{"compound": "Br6CuScTl", "space_group": "C2", "method": "HSE06", "calculated VBM–CBM gap [eV]": 1.39}
{"compound": "Bi5SbSr8", "space_group": "I-4", "method": "HSE06", "calculated VBM–CBM gap [eV]": 0.00}
{"compound": "NiAs2O4", "space_group": "P42/mbc", "method": "HSE06", "calculated VBM–CBM gap [eV]": 3.97}
{"compound": "Mg5Rh6Zr", "space_group": "Cmmm", "method": "r2SCAN", "calculated VBM–CBM gap [eV]": 0.00}